At the DFT-r2SCAN level, ScHfSb (I4/mmm) shows a formation energy of -0.74 eV/atom.
At the DFT-r2SCAN level, La5Co2Ag (I4/mcm) shows a formation energy of -0.06 eV/atom.
At the r2SCAN+rVV10 level, Ag2SbTeSe2 (Cmc21) shows a formation energy of -0.03 eV/atom.
At the DFT-r2SCAN level, NiPd5Au2 (Pbam) shows a formation energy of -0.04 eV/atom.
According to r2SCAN+rVV10, CsCrSe3 (P-1) has a formation energy of -0.86 eV/atom.
According to DFT-r2SCAN, Sr2Pd5Ga4 (Fmmm) has a formation energy of -0.76 eV/atom.
At the r2SCAN+U level, Fe5O4F8 (Cmmm) shows a formation energy of -2.18 eV/atom.
According to r2SCAN+rVV10, K3YSc2Se6 (C2/m) has a formation energy of -1.94 eV/atom.
At the DFT-r2SCAN level, monoclinic GdAl3(BO3)4 (C2) shows a formation energy of -3.07 eV/atom.
According to r2SCAN+rVV10, La3Au2As4 (C2/m) has a formation energy of -1.16 eV/atom.
According to r2SCAN+rVV10, C6H8Br2O2S (P-1) has a formation energy of -0.24 eV/atom.
According to r2SCAN+rVV10, ordered AgSn0.5Si0.5Te2 (Fmm2) has a formation energy of -0.08 eV/atom.
According to r2SCAN+U, CaNiSi4O10 (P2) has a formation energy of -2.91 eV/atom.
According to DFT-r2SCAN, SrAg2ZnF6 (P21/c) has a formation energy of -2.46 eV/atom.
At the DFT-r2SCAN level, RhPt9Cu2 (P4/mmm) shows a formation energy of -0.10 eV/atom.
At the DFT-r2SCAN level, NaLi2CoH6 (P-3m1) shows a formation energy of -0.33 eV/atom.
At the r2SCAN+U level, Tl2MnF6 (Fm-3m) shows a formation energy of -2.40 eV/atom.
According to DFT-r2SCAN, Rb2RhAgH6 (P-3m1) has a formation energy of -0.30 eV/atom.
According to DFT-r2SCAN, Pd2Pt5Al (I4/mmm) has a formation energy of -0.40 eV/atom.
At the DFT-r2SCAN level, Ru2CuZn9 (P4/mmm) shows a formation energy of -0.13 eV/atom.
At the DFT-r2SCAN level, MgPd2Sb2 (Pmmn) shows a formation energy of -0.45 eV/atom.
At the DFT-r2SCAN level, Ca2CuZn (P4/mmm) shows a formation energy of -0.09 eV/atom.
At the r2SCAN+rVV10 level, YbSbI6 (C2) shows a formation energy of -0.89 eV/atom.
At the DFT-r2SCAN level, Sr2InN2 (Cmce) shows a formation energy of -0.57 eV/atom.
According to DFT-r2SCAN, MgIn3Sn2 (Cmmm) has a formation energy of 0.03 eV/atom.
According to DFT-r2SCAN, TiMoAs2 (Pmc21) has a formation energy of -0.66 eV/atom.
At the r2SCAN+rVV10 level, Ga2AmCl8 (P2/c) shows a formation energy of -1.74 eV/atom.
According to DFT-r2SCAN, RbAgIrF6 (C2) has a formation energy of -1.93 eV/atom.
At the DFT-r2SCAN level, Ca2Te3O8 (C2/c) shows a formation energy of -1.89 eV/atom.
At the r2SCAN+rVV10 level, C28H22Cl2CuN6O2S2 (P-1) shows a formation energy of -0.10 eV/atom.
At the r2SCAN+U level, In2AlVO6 (R3) shows a formation energy of -2.39 eV/atom.
According to DFT-r2SCAN, FePtCu (P21/m) has a formation energy of -0.17 eV/atom.